Simulation summary

a-Ga-Zn-O (cation ratio Ga:Zn = 5:1), O atom (bonded to 2 Ga; to 3 Ga without the defect; 3.76 Å from the defect) at interstitial H (charge -1; as a hydroxyl; nearest metals Ga at 2.4 Å, Ga at 2.5 Å, Ga at 2.8 Å, Ga at 3.0 Å and Ga at 3.2 Å) by HSE06 on r²SCAN geometries (remark: such values missed their lab check; a learned potential made the glass; metals trap two of the electrons; includes a lasting rearrangement of the glass) => ¹⁷O C_Q -6.05 MHz
amorphous In-Ga-Zn oxide (In:Ga:Zn = 5:1:6), O atom (bonded to 1 In and 3 Zn at 1.90 to 2.32 Å), defect-free, quenched sample 5 by r²SCAN with semicore states (remark: such values missed their lab check; a learned potential made the glass) => ¹⁷O C_Q -2.04 MHz
a-In-Ga-O (cation ratio In:Ga = 1:2), O atom (bonded to 4 In at 2.12 to 2.23 Å), quenched structure 4, no defects by LAK on r²SCAN geometries (remark: such values missed their lab check; a learned potential made the glass) => ¹⁷O C_Q 2.04 MHz
amorphous In-Ga-Zn oxide (In:Ga:Zn = 1:1:4), O atom (bonded to 1 In, 1 Ga and 2 Zn; 3.21 Å from the defect) at interstitial H (charge -1; as a hydroxyl; nearest metals Zn at 2.5 Å, Zn at 2.5 Å, In at 2.7 Å, Zn at 2.7 Å and Zn at 2.8 Å) by HSE06 on r²SCAN geometries (remark: such values missed their lab check; a learned potential made the glass; metals trap two of the electrons, and in HSE06 such forms are almost never as stable as charge +1; includes a lasting rearrangement of the glass; the sign means little, as η is near 1) => ¹⁷O C_Q 2.35 MHz
amorphous indium gallium zinc oxide with an atomic ratio of In:Ga:Zn = 3:1:2, O atom (bonded to 2 In and 1 Zn; 3.45 Å from the defect) at an O vacancy with one H 4.0 Å away (charge -1; as H on metal; the missing O was bonded to 2 In and 2 Zn; the metals nearest to the vacant site are In at 1.3 Å, In at 1.7 Å, In at 2.8 Å, Zn at 3.8 Å and Ga at 3.8 Å) by HSE06 on r²SCAN geometries (remark: such values missed their lab check; a learned potential made the glass; metals trap two of the electrons, and in HSE06 such forms are almost never as stable as charge +1) => ¹⁷O C_Q 3.02 MHz
a-In-Ga-O (cation ratio In:Ga = 1:1), O atom (bonded to 1 In and 2 Ga; 3.52 Å from the defect) at an O vacancy (charge +2; the missing O was bonded to 1 In and 2 Ga; nearest metals Ga at 2.1 Å, In at 2.3 Å, Ga at 2.4 Å, Ga at 3.0 Å and In at 3.5 Å) by HSE06 on r²SCAN geometries (remark: such values missed their lab check; a learned potential made the glass) => ¹⁷O C_Q 7.32 MHz
a-In-Zn-O (cation ratio In:Zn = 5:1), O atom (bonded to 4 In; 2.93 Å from the defect) at interstitial H (charge -1; as H on metal; nearest metals Zn at 1.8 Å, In at 2.0 Å, In at 3.3 Å, In at 3.3 Å and In at 3.4 Å) by DFT (r2SCAN) (remark: such values missed their lab check; a learned potential made the glass; usually not the lowest form at this charge) => ¹⁷O C_Q -3.20 MHz, electric field gradient asymmetry parameter 0.52
a-In-Zn-O (cation ratio In:Zn = 1:3), O atom (bonded to 2 In and 2 Zn at 1.91 to 2.22 Å), quenched structure 7, no defects by r²SCAN with semicore states (remark: such values missed their lab check; a learned potential made the glass) => ¹⁷O C_Q 3.89 MHz
a-In-Ga-O (cation ratio In:Ga = 2:1), O atom (bonded to 3 In and 1 Ga; 3.81 Å from the defect) at interstitial H (charge -1; as a hydroxyl; nearest metals In at 2.5 Å, Ga at 2.7 Å, In at 2.8 Å, In at 2.8 Å and Ga at 2.9 Å) by HSE06 on r²SCAN geometries (remark: such values missed their lab check; a learned potential made the glass; it may ionize in a larger cell; metals trap two of the electrons, and in HSE06 such forms are almost never as stable as charge +1; includes a lasting rearrangement of the glass) => ¹⁷O C_Q 2.15 MHz
amorphous In-Ga-Zn oxide (In:Ga:Zn = 1:3:2), O atom (bonded to 2 Ga and 2 Zn at 1.83 to 2.11 Å), defect-free, quenched sample 6 by LAK on r²SCAN geometries (remark: such values missed their lab check; a learned potential made the glass) => ¹⁷O C_Q 3.87 MHz
amorphous InGaZnO4 with a low mass density of 4.75 g cm⁻³, O atom (bonded to 1 In, 1 Ga and 1 Zn; 2.98 Å from the defect) at an O vacancy holding two H (charge 0; as two H on metals; the missing O was bonded to 1 In and 3 Zn; nearest metals Zn at 1.8 Å, In at 1.9 Å, Zn at 2.0 Å, Zn at 3.2 Å and Zn at 3.2 Å) by LAK on r²SCAN geometries (remark: such values missed their lab check; a learned potential made the glass; includes a lasting rearrangement of the glass) => ¹⁷O C_Q 3.89 MHz
a-In-Ga-O (cation ratio In:Ga = 1:5), O atom (bonded to 1 In and 2 Ga; 3.63 Å from the defect) at interstitial H (charge -1; as a hydroxyl; nearest metals Ga at 2.6 Å, In at 2.7 Å, Ga at 2.8 Å, Ga at 2.9 Å and Ga at 3.2 Å) by LAK on r²SCAN geometries (remark: such values missed their lab check; a learned potential made the glass; metals trap two of the electrons, and in HSE06 such forms are almost never as stable as charge +1; includes a lasting rearrangement of the glass) => ¹⁷O C_Q 5.15 MHz
a-Ga-Zn-O (cation ratio Ga:Zn = 1:1), O atom (bonded to 1 Ga and 2 Zn at 1.82 to 1.95 Å) (the lower in coupling of 2 such), quenched structure 6, no defects by LAK on r²SCAN geometries (remark: such values missed their lab check; a learned potential made the glass) => ¹⁷O C_Q 5.21 MHz
a-Ga-Zn-O (cation ratio Ga:Zn = 1:2), O atom (bonded to 1 Ga and 2 Zn; 3.60 Å from the defect) at an O vacancy holding two H (charge +2; as one H on metal and a hydroxyl; the missing O was bonded to 2 Ga and 1 Zn; nearest metals Ga at 1.9 Å, Ga at 1.9 Å, Ga at 2.9 Å, Zn at 3.0 Å and Zn at 3.3 Å) by DFT (r2SCAN) (remark: such values missed their lab check; a learned potential made the glass) => ¹⁷O C_Q 4.44 MHz, electric field gradient asymmetry parameter 0.48
amorphous In-Ga-Zn oxide (In:Ga:Zn = 1:1:2), O atom (bonded to 1 In, 1 Ga and 1 Zn; 2.97 Å from the defect) at an O vacancy holding two H (charge 0; as two H on metals; the missing O was bonded to 1 In, 1 Ga and 2 Zn; nearest metals In at 2.1 Å, Zn at 2.1 Å, Zn at 2.1 Å, Ga at 2.5 Å and Zn at 3.4 Å) by LAK on r²SCAN geometries (remark: such values missed their lab check; a learned potential made the glass) => ¹⁷O C_Q 5.61 MHz
amorphous In-Ga-Zn oxide (In:Ga:Zn = 4:1:1), O atom (bonded to 1 In and 2 Ga; 3.21 Å from the defect) at an O vacancy (charge 0; the missing O was bonded to 2 In and 1 Ga; nearest metals In at 1.3 Å, In at 1.9 Å, Ga at 2.6 Å, Zn at 3.1 Å and In at 3.9 Å) by LAK on r²SCAN geometries (remark: such values missed their lab check; a learned potential made the glass; the sign means little, as η is near 1) => ¹⁷O C_Q 4.61 MHz